## H-terminated Si(001)-(2×1) under −1.5% in-plane strain, neutral Ge atom on Si's site, surface cell area 2.29 nm²
rev-vdW-DF2//r2SCAN+rVV10 results
remark: r2SCAN+rVV10 missed its lab check
segregation energy from the ninth atomic layer to the sixth atomic layer (negative if favourable): 0.00 eV